Computed values

Within r2SCAN+rVV10, Ba4Ga4SnSe12 in No. 114 is found to have a pressure derivative of the band gap of 41.6 meV/GPa, a calculated band-gap deformation potential dE_g/d ln V of -1.52 eV, a calculated rate of change of the minimum vertical gap with the natural logarithm of volume of -1.58 eV and a bulk modulus −V(∂P/∂V) of 36.5 GPa.

Ta2FePtSn2 in I-42d was studied in r2SCAN, where its pressure derivative of the band gap equals 3.4 meV/GPa, its calculated band-gap deformation potential dE_g/d ln V equals -0.61 eV, its calculated rate of change of the minimum vertical gap with the natural logarithm of volume equals -0.91 eV and its bulk modulus −V(∂P/∂V) equals 181 GPa.

MgFeGaO4 in Imma was studied in r2SCAN+U, where its pressure derivative of the band gap equals -7.1 meV/GPa, its calculated band-gap deformation potential dE_g/d ln V equals 1.28 eV, its calculated rate of change of the minimum vertical gap with the natural logarithm of volume equals 1.28 eV, its logarithmic volume derivative of the magnetic moment equals 0.02 and its bulk modulus −V(∂P/∂V) equals 179 GPa.

SrRu2O6 in No. 162 was studied in r2SCAN, where its pressure derivative of the band gap equals -6.5 meV/GPa, its calculated band-gap deformation potential dE_g/d ln V equals 0.60 eV, its calculated rate of change of the minimum vertical gap with the natural logarithm of volume equals 0.35 eV, its logarithmic volume derivative of the magnetic moment equals 0.23 and its bulk modulus −V(∂P/∂V) equals 92.0 GPa.

Within r2SCAN, NbO2 in P21/c is found to have a pressure derivative of the band gap of -4.1 meV/GPa, a calculated band-gap deformation potential dE_g/d ln V of 0.92 eV, a calculated rate of change of the minimum vertical gap with the natural logarithm of volume of 1.77 eV and a bulk modulus −V(∂P/∂V) of 228 GPa. In experiments on NbO2 (tetragonal, I41/a), the bulk modulus is 235.42 GPa (296 K, adiabatic, Hill average from single-crystal constants, ultrasonic pulse).

Sr2Ag2F7 in No. 12 was studied in r2SCAN, where its pressure derivative of the band gap equals -6.4 meV/GPa, its calculated band-gap deformation potential dE_g/d ln V equals 0.15 eV, its calculated rate of change of the minimum vertical gap with the natural logarithm of volume equals 0.23 eV, its logarithmic volume derivative of the magnetic moment equals -0.17 and its bulk modulus −V(∂P/∂V) equals 23.3 GPa.

clinopyroxene CaFeGe2O6 was studied in r2SCAN+U, where its pressure derivative of the band gap equals -10.0 meV/GPa, its calculated band-gap deformation potential dE_g/d ln V equals 1.06 eV, its calculated rate of change of the minimum vertical gap with the natural logarithm of volume equals 1.04 eV, its logarithmic volume derivative of the magnetic moment equals 0.02 and its bulk modulus −V(∂P/∂V) equals 106 GPa.

IrSiTe in No. 14 was studied in r2SCAN, where its pressure derivative of the band gap equals 11.7 meV/GPa, its calculated band-gap deformation potential dE_g/d ln V equals -1.66 eV, its calculated rate of change of the minimum vertical gap with the natural logarithm of volume equals -2.56 eV and its bulk modulus −V(∂P/∂V) equals 143 GPa.